free-standing (1̄11) slab of monoclinic (P21/c) HfO₂ with 6 cation layers, 2×1 surface cell, no adsorbates
functional: one-shot HSE06 on r2SCAN+rVV10 orbitals and geometries
remark: this method missed its lab check; the k-mesh can miss a band edge
ionisation energy (from the bulk band edge, mean of both faces): 8.02 eV